Computed values

Task: estimate the r2SCAN result for a GePdPt(011) slab (Pnma).
Answer: work function 4.80 eV

Q: What does r2SCAN give for an Ir2LuY(110) slab (Fm-3m)?
A: The work function is 3.84 eV.

Q: What does r²SCAN+rVV10 give for a LaMg2Pd(010) slab (Cmcm)?
A: The work function is 2.82 eV.

Q: What does r2SCAN give for a ditantalum silicide(101) slab (I4/mcm)?
A: The work function is 3.98 eV.

Task: estimate the PBE result for a Ni2Ta(103) slab (I4/mmm) (spin polarization neglected).
Answer: work function 4.60 eV

Q: What does PBE give for an AgMgPt7(0001) slab (P312)?
A: The work function is 5.50 eV.

Task: estimate the PBE result for an AuCd-type MoPt(100) slab.
Answer: work function 5.05 eV

Task: estimate the PBE result for the (010) surface of SrTh2Pt3 (Cmcm).
Answer: work function 2.43 eV

Q: What does PBE give for an AuLaSi(0001) slab (P63/mmc)?
A: The work function is 1.95 eV.

Task: estimate the r²SCAN+rVV10 result for the (101) surface of ZrVP (Pnma).
Answer: work function 3.59 eV

Q: What does r2SCAN give for an AuNaSn(101) slab (Pnma)?
A: The work function is 3.20 eV.

Task: estimate the r²SCAN+rVV10 result for the (100) surface of ThRuSi3 (I4mm).
Answer: work function 4.07 eV